Simulation summary

We ran r2SCAN on Mg6Pd [Cmcm] and found that its interband ε2 (3 eV) is 4.4 and its interband ε2 (5 eV) is 1.7.

We ran r2SCAN on InPd2Y [No. 225] and found that its interband ε2 (3 eV) is 5.7 and its interband ε2 (5 eV) is 6.9.

We ran r2SCAN on B2Er3Ni7 [No. 194] and found that its interband ε2 (0.5 eV) is 47, its interband ε2 (0.75 eV) is 60, its interband ε2 (1 eV) is 52, its interband ε2 (1.25 eV) is 38, its interband ε2 (1.5 eV) is 32 and its interband ε2 (2 eV) is 22.

We ran r2SCAN on BiCTi2 [No. 194] and found that its interband ε2 (0.5 eV) is 46, its interband ε2 (0.75 eV) is 39, its interband ε2 (1 eV) is 32, its interband ε2 (1.25 eV) is 25, its interband ε2 (1.5 eV) is 21 and its interband ε2 (2 eV) is 18.

We ran r2SCAN+rVV10 on Sr2Pd4AuBi3 [P-4m2] and found that its interband ε2 (3 eV) is 7.6 and its interband ε2 (5 eV) is 7.1.

When AgGa6La [No. 123] is calculated with r2SCAN, the interband ε2 (3 eV) is 21 and the interband ε2 (5 eV) is 5.5.

We ran r2SCAN on Mo2Ga [I4/mmm] and found that its interband ε2 (0.5 eV) is 9.6, its interband ε2 (0.75 eV) is 12, its interband ε2 (1 eV) is 15, its interband ε2 (1.25 eV) is 22, its interband ε2 (1.5 eV) is 23 and its interband ε2 (2 eV) is 25.

We ran r2SCAN on AgAu5Ga2 [No. 71] and found that its interband ε2 (3 eV) is 7.8 and its interband ε2 (5 eV) is 5.0.

We ran r2SCAN on Ni2Sn3 [No. 194] and found that its interband ε2 (0.5 eV) is 50, its interband ε2 (0.75 eV) is 30, its interband ε2 (1 eV) is 24, its interband ε2 (1.25 eV) is 21, its interband ε2 (1.5 eV) is 25 and its interband ε2 (2 eV) is 30.

We ran r2SCAN on NiTaZn [No. 189] and found that its interband ε2 (0.5 eV) is 35, its interband ε2 (0.75 eV) is 39, its interband ε2 (1 eV) is 33, its interband ε2 (1.25 eV) is 28, its interband ε2 (1.5 eV) is 26 and its interband ε2 (2 eV) is 26.

When Mg2Au6Ga [P42/mnm] is calculated with r2SCAN, the interband ε2 (0.5 eV) is 141, the interband ε2 (0.75 eV) is 76, the interband ε2 (1 eV) is 60, the interband ε2 (1.25 eV) is 43, the interband ε2 (1.5 eV) is 27 and the interband ε2 (2 eV) is 13.

We ran r2SCAN on Ti3Au4In [P4/mmm] and found that its interband ε2 (3 eV) is 12 and its interband ε2 (5 eV) is 13.

When CaLaPtRh [No. 38] is calculated with r2SCAN, the interband ε2 (0.5 eV) is 40, the interband ε2 (0.75 eV) is 38, the interband ε2 (1 eV) is 36, the interband ε2 (1.25 eV) is 34, the interband ε2 (1.5 eV) is 23 and the interband ε2 (2 eV) is 22.

When Au3La3Pd2 [No. 63] is calculated with r2SCAN, the interband ε2 (3 eV) is 11 and the interband ε2 (5 eV) is 6.8.

We ran r2SCAN on As3Rh4Sr2Ti [No. 115] and found that its interband ε2 (3 eV) is 13 and its interband ε2 (5 eV) is 6.9.

We ran r2SCAN on CuRh4Zn3 [No. 139] and found that its interband ε2 (0.5 eV) is 105, its interband ε2 (0.75 eV) is 37, its interband ε2 (1 eV) is 19, its interband ε2 (1.25 eV) is 14, its interband ε2 (1.5 eV) is 12 and its interband ε2 (2 eV) is 12.